Calculated properties

r2SCAN with HSE06 band edges gives TaZr/a-Al2O3 (remark: a learned potential made the glass; doubtful) a p-type Schottky barrier of 4.672 eV.

r2SCAN with HSE06 band edges predicts that Pd on BAs(110) (remark: this method failed a lab check: a barrier's change between two contacts on one III–V crystal; this method failed a lab check: a barrier's change between two nitrides or other such compounds on Si or Ge) has an n-type Schottky barrier of 1.38 eV and a p-type Schottky barrier of 0.38 eV.

HSE06 with r2SCAN's spin-orbit shift gives a Mo0.25W0.75S2/HfS2 van der Waals heterostructure a calculated E_g(HfS2) of 2.007 eV and a calculated E_g(Mo0.25W0.75S2) of 2.048 eV.

r2SCAN predicts that the interface between Ni3Sb and ZnO(10-10) has an interfacial energy of 1.10 J/m2.

r2SCAN+rVV10 gives Im-3m Nb(100) on Pnma Ba3GeO(010) a minimum interfacial distance of 1.93 angstrom and an interface dipole potential of 1.78 eV.

r2SCAN+rVV10 gives PdS2 monolayer contacted by VSe2 a work of adhesion W_adh for rigid separation of 0.296 J/m2, an equilibrium interlayer distance d_eq of 3.14 angstrom, a contact work function of 5.218 eV and a vacuum-level shift ΔE_vac upon sheet adsorption of -0.055 eV.

r2SCAN gives the interface between Gd and Ga2AsSb(001) an interfacial energy of -3.25 J/m2.

r2SCAN+rVV10 predicts that a tetragonal MnIr(112)/cubic BAs(110) stack has a minimum interfacial distance of 2.03 angstrom and an interface dipole potential of -0.95 eV.

HSE06 gives SiO2/4H-SiC(0001) interface with Sb on the Si site (impurity sheet density 1.74×10¹⁴ cm⁻²) (remark: includes band bending; an idealized interface; this method failed its lab check) an electron potential energy step due to the dopant, SiO2 side minus SiC side of 0.15 eV.

r2SCAN+rVV10 with HSE06 band edges predicts that P-3m1 PdTe2(0001) on Cmc21 Cs2S3(110) (remark: this method failed a lab check: a barrier's change between two metals on one substrate) has an n-type Schottky barrier of 1.92 eV and a p-type Schottky barrier of 0.49 eV.

r2SCAN+rVV10 with HSE06 band edges predicts that zinc-blende BN(110)/body-centered cubic Ag3PO4(110) has a valence-band offset (BN minus Ag3PO4) of -1.14 eV and a conduction-band offset (BN minus Ag3PO4) of 2.89 eV.

r2SCAN+rVV10 predicts that P4/nmm BiOI(001) on Pnnm PtO2(110) has an interface separation energy of 0.43 J/m2, a minimum interfacial distance of 2.76 angstrom and an interface dipole potential of -1.86 eV.

r2SCAN+rVV10 predicts that an orthorhombic AuSn4(010)/monoclinic ZrO2(11-1) stack has a minimum interfacial distance of 2.13 angstrom and an interface dipole potential of 0.50 eV.

r2SCAN+rVV10 predicts that a cubic ZnTe(110)/monoclinic BiSe2(100) stack has an interface separation energy of 0.83 J/m2, a minimum interfacial distance of 2.41 angstrom and an interface dipole potential of 0.36 eV.

r2SCAN+rVV10 gives an orthorhombic Hf3AlN(001)/rhombohedral CdCl2(0001) stack (remark: this method failed a lab check: work of separation) an interface separation energy of 1.48 J/m2.

r2SCAN predicts that the interface between ZrPd3 and Si(111) has an interfacial energy of 0.75 J/m2.

r2SCAN+rVV10 with HSE06 band edges predicts that cubic HfO2(111)/InSe(0001) (P63/mmc) has a valence-band offset (HfO2 minus InSe) of -2.26 eV and a conduction-band offset (HfO2 minus InSe) of 2.05 eV.

HSE06+SOC predicts that an In0.125Al0.25Ga0.625Sb/In0.4375Al0.4375Ga0.125As0.375Sb0.625 heterostructure, coherently strained to (110)-oriented InAs has a valence-band offset (In0.125Al0.25Ga0.625Sb minus In0.4375Al0.4375Ga0.125As0.375Sb0.625) of 0.309 eV and a calculated E_g(In0.125Al0.25Ga0.625Sb) of 0.804 eV.

r2SCAN+rVV10 predicts that R-3m NiBr2(0001) on Fm-3m PbS(111) has an interface separation energy of 0.18 J/m2, a minimum interfacial distance of 3.47 angstrom and an interface dipole potential of 0.80 eV.

r2SCAN+rVV10 gives P6/mmm YB2(10-10) on Pnma Co2Si(100) an interface separation energy of 6.05 J/m2, a minimum interfacial distance of 1.90 angstrom and a work function of YB2 minus that of Co2Si of 0.83 eV.

r2SCAN+rVV10 predicts that a cubic HfN(100)/hexagonal BaAg5(10-10) stack has an interface separation energy of 1.72 J/m2, a minimum interfacial distance of 2.43 angstrom and a work function of HfN minus that of BaAg5 of -1.97 eV.

r2SCAN+rVV10 predicts that Fm-3m TiC(100) on F-43m CdTe(100) (remark: this method failed a lab check: work of separation) has an interface separation energy of 0.53 J/m2.

r2SCAN+rVV10 with HSE06 band edges gives SnS2 monolayer contacted by Pt(111) (remark: this method failed a lab check: a barrier's change between two contacts, against spectra) an n-type Schottky barrier of 0.306 eV and a p-type Schottky barrier of 2.158 eV.

r2SCAN+rVV10 predicts that a tetragonal HfH2(101)/rutile-type RuO2(101) stack has an interface separation energy of 3.95 J/m2, a minimum interfacial distance of 1.68 angstrom and a work function of HfH2 minus that of RuO2 of -1.46 eV.